DFT results

interstitial H atom near the interface of a Si4O5N2 layer on Si(001), 0.5 Å deep in the Si from interface 2, bonds to 1 N at charge +1 vs. 1 Si at charge -1 by HSE06 hybrid DFT (remark: one site in one model; its depth differs with its charge; this method missed its lab check; includes rebonding) -> configuration coordinate displacement ΔQ for the +1/-1 transition 5.6 amu^½ Å
AlN (aluminum nitride), germanium-on-nitrogen substitution, overall spin moment 2 μB when the defect charge is +3, 3 μB when it is +2 by HSE06 hybrid DFT (remark: one charge is never the lowest (negative U)) -> configuration coordinate displacement ΔQ for the +3/+2 transition 5.73 amu^½ Å, largest single-atom relaxation between charge states +3 and +2 0.61 Å
alpha-aluminum oxide, interstitial cobalt, net magnetization 0 μB (q = +3), 1 μB (q = +2), metastable geometry for q = +2 by DD-r²SCAN (remark: a lower electronic state was found) -> configuration coordinate displacement ΔQ for the +3/+2 transition 1.37 amu^½ Å, largest single-atom relaxation between charge states +3 and +2 0.14 Å
monoclinic hafnia, interstitial molybdenum, overall spin moment 2 μB when the defect charge is +4, 1 μB when it is +3 by HSE06 hybrid DFT (remark: the spin is unsure; an unsure charge correction) -> configuration coordinate displacement ΔQ for the +4/+3 transition 1.93 amu^½ Å, largest single-atom relaxation between charge states +4 and +3 0.08 Å
alpha-quartz silica, interstitial iron, overall spin moment 4 μB when the defect charge is 0, 3 μB when it is -1 by r2SCAN meta-GGA (remark: the spin is unsure) -> configuration coordinate displacement ΔQ for the 0/-1 transition 10.94 amu^½ Å, largest single-atom relaxation between charge states 0 and -1 1.48 Å
4H-SiC (space group P63mc), S on C's site, on the hexagonal site of C, net spin 0 μB at charge +2 and 1 μB at charge +1 by HSE06 hybrid DFT -> configuration coordinate displacement ΔQ for the +2/+1 transition 1.26 amu^½ Å, largest single-atom relaxation between charge states +2 and +1 0.20 Å
diamond cubic Si (space group Fd-3m), Se on Si's site next to Se on Si's site, net spin 1 μB at charge +1 and 0 μB at charge 0 by HSE06 hybrid DFT (remark: depends on the cell's size) -> configuration coordinate displacement ΔQ for the +1/0 transition 0.48 amu^½ Å, largest single-atom relaxation between charge states +1 and 0 0.02 Å
β-Ga2O3 (space group C2/m), C on O's site, on the O site with 3 Ga neighbours at a mean 1.87 Å, net spin 0 μB at charge 0 and 1 μB at charge -1 by r2SCAN meta-GGA -> configuration coordinate displacement ΔQ for the 0/-1 transition 3.90 amu^½ Å, largest single-atom relaxation between charge states 0 and -1 0.61 Å